## CdAlSiN3 in #4
HSE06 results
average Cd-site bond length (5 nearest neighbors): 2.392 Å